DFT results

1. otherwise clean Si(001)-(2×1) with all first-layer atoms being Ge, reaction PH* → P* + H* (decomposition of an adsorbed fragment; the group's H moves to a surface Ge atom that is two bonds from its site) bridging the two atoms of one dimer (Ge and Ge), lateral cell area of 2.36 nm²: transition-state theory on rev-vdW-DF2//r²SCAN+rVV10 (remark: r2SCAN+rVV10 missed its lab check on barriers) log10(k/s⁻¹) at 400 °C 3.3, log10(k/s⁻¹) at 600 °C 5.5, log10(k/s⁻¹) at 800 °C 6.9, log10(k/s⁻¹) at 1000 °C 7.8
2. clean silicon (100) surface with buckled Si-Si dimers and p(2×2) periodicity, etch step (*Si)2(*SiF)SiF → (*Si)2SiF2 + *Si (F moving from its neighbour; once the site has reacted with 1 F2), A = 1.18 nm² per surface cell: transition-state theory on rev-vdW-DF2//r²SCAN+rVV10 (remark: r2SCAN+rVV10 missed its lab check on barriers) log10(k/s⁻¹) for barrier crossing at 25 °C -16.4, log10(k/s⁻¹) for barrier crossing at 250 °C -3.7, log10(k/s⁻¹) for barrier crossing at 600 °C 3.0
3. low-cristobalite SiO2(101) carrying 4.9 single silanol (≡Si–OH) sites per nm², etch step (*O)3ZrF + HF(g) → (*O)2ZrF2···*OH (HF adding across the Zr-O back bond; Zr in place of the reacting Si atom), 1.63 nm² slab model: transition-state theory on rev-vdW-DF2//r²SCAN+rVV10 (remark: r2SCAN+rVV10 missed its lab check on barriers; a lower adsorbed state, with the proton already passed, may exist; a lower path may exist) log10 of the rate constant in s⁻¹ for passage from the adsorbed state through the TS at 25 °C 6.8, log10 of the rate constant in s⁻¹ for passage from the adsorbed state through the TS at 250 °C 9.5, log10 of the rate constant in s⁻¹ for passage from the adsorbed state through the TS at 600 °C 10.9